Simulation summary

Calculations on trigonal Ca2ZrN2 in P-3m1, trigonal with linear response in PBEsol yield a λ_ep of 0.22. With r2SCAN+rVV10, we obtain for a (110) slab of orthorhombic Li4Ba3As4 in Immm, orthorhombic an ionization potential (IP) of 2.52 eV. Calculations on rhombohedral Zr2CN in R-3m, rhombohedral with r²SCAN yield a ρ(300 K) for 8 nm × 8 nm wire (r2SCAN, SOC-corrected where applicable) of 26.9 μΩ cm, a Drude relaxation time at 300 K (r2SCAN, with any spin-orbit correction) of 8.9 fs, a r2SCAN Ziman electron-phonon resistivity at 77 K, SOC-corrected where applicable of 0.80 μΩ cm, a plasma frequency (r2SCAN, with any SOC correction) of 6.55 eV, a temperature coefficient of the phonon-limited resistivity at 300 K (r2SCAN, with any spin-orbit correction) of 0.475 % per K and a ratio of the largest to the smallest principal resistivity of 1.04. With r2SCAN+rVV10, we obtain for a (10-14) slab of rhombohedral NaAsTe2 in R-3m, rhombohedral a surface energy γ of 0.30 J/m². Calculations on a (10-10) slab of hexagonal Li2Pt in P6/mmm, hexagonal with r²SCAN yield a work function of 2.70 eV. Calculations on orthorhombic Fe2CoAl in Immm, orthorhombic with r2SCAN, from the optical spectrum yield a Drude plasma energy ħω_p of 6.01 eV. Calculations on a (10-1) slab of monoclinic Ti5VC3 in C2/m, monoclinic with r²SCAN yield a surface energy γ of 2.67 J/m². With r2SCAN+rVV10, we obtain for a (105) slab of tetragonal Li2CuSn2 in I4_1/amd, tetragonal a work function of 3.82 eV. With r2SCAN+rVV10, we obtain for the (101) surface of orthorhombic InS in Pnnm an ionization potential (IP) of 5.46 eV. Calculations on tetragonal ditantalum boride in I4/mcm, tetragonal with r²SCAN yield a principal plasma energy ratio ħω_p,mid/ħω_p,max of 0.60, a solar-weighted absorptance of a planar surface of 44 %, a light transmittance τ_v of a layer of thickness 10 nm under daylight illumination of 20.6 %, a −ε_1/ε_2 at 555 nm of 0.00, a reflectance R at λ = 555 nm of 50 % and an absolute reflectance anisotropy between polarizations at 555 nm of 9 points. With HSE06, we obtain for PbNiF6 in R-3 (temperature: 300) (remark: without scattering by spins) a BTE-calculated κ_latt in the direction of easiest heat flow at 300 K (DFT-HSE06) of 5.32 W/m·K, an isotropic average of κ_l at 300 K in the absence of isotopic disorder (HSE06 Boltzmann transport calculation) of 4.24 W/m·K, a κ_L along a at 300 K (HSE06, BTE) of 3.69 W/m·K, a BTE-calculated LTC along the b axis at 300 K using HSE06 of 3.69 W/m·K and a κ_L along c at 300 K (HSE06, phonon BTE) of 5.32 W/m·K. Calculations on hexagonal HfTiAl in P6_3/mmc, hexagonal with Meep, on r2SCAN yield an extinction ratio of the wire grid at 365 nm of 29.4 dB and a pass-axis transmittance of the wire grid at 365 nm of 66 %.